Calculated properties

[r2SCAN+rVV10 with HSE06 band edges] HgCdS2 (space group Pna21, #33), Cd vacancy defect, defect formation energy minimized over growth conditions: formation energy with Fermi level in mid gap = 1.67 eV
[r2SCAN with HSE06 band edges] SrSn(PO4)2 (space group C2/c, #15), La-for-Sr substitution, defect formation energy minimized over growth conditions (remark: further charges may be stable): formation energy with Fermi level in mid gap = -0.02 eV
[r2SCAN with HSE06 band edges] ZnS (space group P3m1, #156), native S interstitial, defect formation energy minimized over growth conditions: formation energy with Fermi level in mid gap = 2.25 eV
[r2SCAN with HSE06 band edges] Y3BiO7 (space group P-1, #2), H interstitial, reservoirs: phases into which the host would decompose (remark: further charges may be stable): formation energy with Fermi level in mid gap = 0.35 eV
[r2SCAN with HSE06 band edges] TlHCO2 (space group Pnna, #52), K-for-Tl substitution, reservoirs: phases into which the host would decompose (remark: further charges may be stable): formation energy with Fermi level in mid gap = 0.37 eV
[r2SCAN+rVV10 with HSE06 band edges] CdZnTe2 (space group I-42d, #122), native Cd interstitial, defect formation energy minimized over growth conditions (remark: further charges may be stable): formation energy with Fermi level in mid gap = 1.78 eV
[r2SCAN with HSE06 band edges] alpha-NdB3O6, B vacancy defect, 4e site at (0, 0.78, 0.25), most favorable growth conditions for the defect: formation energy with Fermi level in mid gap = 0.81 eV
[r2SCAN+rVV10 with HSE06 band edges] BaMg2Bi2 (space group P-3m1, #164), Te-for-Bi substitution, defect formation energy minimized over growth conditions: formation energy with Fermi level in mid gap = 0.22 eV
[r2SCAN+rVV10 with HSE06 band edges] MgCdSe2 (space group P-4m2), Li on Mg's site, in the growth that favours it most (remark: further charges may be stable): formation energy with Fermi level in mid gap = 0.38 eV
[r2SCAN with HSE06 band edges] Ag2TeS3 (space group Cc, #9), F-for-S substitution, 4a position (0.26, 0.46, 0.68), optimal growth conditions for forming this defect: formation energy with Fermi level in mid gap = 0.88 eV
[r2SCAN+rVV10 with HSE06 band edges] YSbSe3 (space group P21/m, #11), Sb vacancy defect, defect formation energy minimized over growth conditions: formation energy with Fermi level in mid gap = 1.01 eV
[r2SCAN with HSE06 band edges] orthorhombic CaTiO3, F-for-O substitution, Wyckoff position 4c at (0.48, 0.25, 0.58), growth conditions giving the defect its lowest formation energy (remark: further charges may be stable; By its imaginary polar vibration the perfect crystal would distort at 0 K, and these numbers are for the undistorted form): formation energy with Fermi level in mid gap = -1.58 eV
[r2SCAN with HSE06 band edges] NaPO3NH3 (space group P63), interstitial H, in equilibrium with the phases into which the crystal would decompose: formation energy with Fermi level in mid gap = 1.41 eV
[r2SCAN+rVV10 with HSE06 band edges] MgZnSe2 (space group R3m, #160), Se on the Zn site, defect formation energy minimized over growth conditions: formation energy with Fermi level in mid gap = 1.79 eV
[r2SCAN with HSE06 band edges] MgHf2O5 (space group Cmcm, #63), Pm-for-Mg substitution, defect formation energy minimized over growth conditions: formation energy with Fermi level in mid gap = -0.42 eV
[r2SCAN with HSE06 band edges] CaAg2O4 (space group I41/a, #88), O vacancy defect, reservoirs: phases into which the host would decompose: formation energy with Fermi level in mid gap = 1.16 eV